Simulation summary

hafnium mononitride (Fm-3m), lanthanum impurity atoms dissolved, rich limits set by the pure elements or spontaneous vacancies, ignoring other compounds / DFT (r2SCAN) (remark: this method missed its lab check) / Hf-rich equilibrium activation enthalpy of diffusion via V_Hf, with its most stable site as the zero of energy: 5.31 eV / equilibrium activation energy for diffusion by the Hf vacancy mechanism, relative to its most stable site (N-rich limit): 4.43 eV
hafnium monocarbide (Fm-3m), zinc impurity atoms dissolved, rich limits set by the pure elements or spontaneous vacancies, ignoring other compounds / DFT (r2SCAN) (remark: this method missed its lab check) / Hf-rich equilibrium activation enthalpy of diffusion via V_Hf, with its most stable site as the zero of energy: 14.39 eV / equilibrium activation energy for diffusion by the C vacancy mechanism, relative to its most stable site (Hf-rich limit): 3.67 eV / equilibrium activation energy for diffusion by the Hf vacancy mechanism, relative to its most stable site (C-rich limit): 10.06 eV / C-rich equilibrium activation enthalpy of diffusion via V_C, with its most stable site as the zero of energy: 5.11 eV